| formula | symmetry | system | theory | remark | result |
|---|---|---|---|---|---|
| ZrB2 | P6/mmm | dissolved Na, rich limits set by the pure elements or spontaneous vacancies, ignoring other compounds | RPBE on r2SCAN geometries | the same calculation in r2SCAN missed its lab check; may not be converged with the cell's size; this route is in doubt | equilibrium activation energy for diffusion by the Zr vacancy mechanism, relative to its most stable site (Zr-rich limit) 10.23 eV; B-rich equilibrium activation enthalpy of diffusion via V_Zr, with its most stable site as the zero of energy 7.25 eV |
| ZrPbO$_{3}$ | No. 55 | Cr on the Pb site (CrPb), Wyckoff 4g site, 4 O neighbours at a mean 2.50 Å, under the growth conditions most favourable to it, Δμ_Cr = -2.4 eV, Δμ_Pb = 0 eV | r2SCAN with HSE06 band edges | not checked against measurements | formation energy E$_{f}$ of the defect with charge +4 for a Fermi level at the top of the valence band -2.77 eV; formation energy E$_{f}$ of the defect with charge +3 for a Fermi level at the top of the valence band -2.58 eV; formation energy E$_{f}$ of the defect with charge +2 for a Fermi level at the top of the valence band -1.29 eV; formation energy E$_{f}$ of the defect with charge +1 for a Fermi level at the top of the valence band -0.30 eV; formation energy E$_{f}$ of the defect with charge 0 for a Fermi level at the top of the valence band 2.14 eV; formation energy E$_{f}$ of the defect with charge -1 for a Fermi level at the top of the valence band 5.99 eV |